DFT results

Task: estimate the r2SCAN+rVV10 result for HfS6SnW (space group P3m1).
Answer: density 5.906 g/cm^3, average nearest-neighbor distance 2.505 Å, lattice parameter a 3.520 Å, cell length c 17.65 Å and ⟨dNN⟩ (W site, 6-fold coordination) 2.467 Å

Task: estimate the r²SCAN result for Co2Fe3Mn6Ni (space group Cm) (Cm-ordered, unlike-pair fraction 33%).
Answer: density 9.190 g/cm^3, average nearest-neighbor distance 2.381 Å, lattice parameter a 8.904 Å, lattice parameter b 7.302 Å, cell length c 8.534 Å and β (conventional cell) 118.6 degrees

Task: estimate the GGA-PBEsol result for BiNi3 (space group I4/mmm).
Answer: density 11.95 g/cm^3, average nearest-neighbor distance 2.657 Å, lattice parameter a 3.790 Å, cell length c 7.450 Å and ⟨dNN⟩ (Bi site, 12-fold coordination) 2.665 Å

Task: estimate the r²SCAN result for O6RuSrTe (space group P-31c).
Answer: density 5.364 g/cm^3, average nearest-neighbor distance 2.016 Å, lattice parameter a 5.244 Å and cell length c 10.72 Å

Task: estimate the r²SCAN result for ZnHg3STe3 (space group Pmm2).
Answer: density 7.252 g/cm^3, average nearest-neighbor distance 2.637 Å, lattice parameter a 4.405 Å, lattice parameter b 8.988 Å, cell length c 6.258 Å and ⟨dNN⟩ (Zn site, 4-fold coordination) 2.564 Å

Q: What does r²SCAN give for Ag2HgSnS2Se2 (space group P1) (P1 order with 50% unlike pairs)?
A: The density is 5.936 g/cm^3, the average nearest-neighbor distance is 2.492 Å, the lattice parameter a is 7.404 Å, the lattice parameter b is 8.349 Å and the cell length c is 11.09 Å.

Task: estimate the GGA-PBEsol result for ordered Ti0.5Hf0.5N (space group R-3m).
Answer: density 10.18 g/cm^3, average nearest-neighbor distance 2.169 Å, lattice parameter a 3.095 Å, cell length c 15.01 Å and ⟨dNN⟩ (Ti site, 6-fold coordination) 2.156 Å

Q: What does r²SCAN give for CsF6Tc (space group R-3m)?
A: The density is 3.993 g/cm^3, the average nearest-neighbor distance is 2.043 Å, the lattice parameter a is 5.637 Å, the cell length c is 15.63 Å and the F-site bond distance averaged over the first neighbor shell is 1.877 Å.

Q: What does r2SCAN+D3(BJ) give for Pt3S6Se4Ti2 (space group P3m1)?
A: The density is 6.554 g/cm^3, the average nearest-neighbor distance is 2.452 Å, the lattice parameter a is 3.555 Å, the cell length c is 27.53 Å and the ⟨dNN⟩ (Ti site, 6-fold coordination) is 2.503 Å.

Task: estimate the r²SCAN result for Mg5ZrTa3 (space group C2/m) (C2/m order with 43% unlike pairs).
Answer: density 6.773 g/cm^3, average nearest-neighbor distance 2.850 Å, lattice parameter a 10.78 Å, lattice parameter b 10.19 Å, cell length c 7.145 Å and β (conventional cell) 109.3 degrees

Q: What does r²SCAN give for Se2SiTa (space group P63/mmc)?
A: The density is 7.144 g/cm^3, the average nearest-neighbor distance is 2.596 Å, the lattice parameter a is 3.366 Å, the cell length c is 17.38 Å and the ⟨dNN⟩ (Si site, 2-fold coordination) is 2.656 Å.

Q: What does r²SCAN give for ordered HfTe0.25Se0.75 (space group P1)?
A: The density is 11.02 g/cm^3, the average nearest-neighbor distance is 2.717 Å, the lattice parameter a is 6.739 Å, the lattice parameter b is 7.217 Å and the cell length c is 7.218 Å.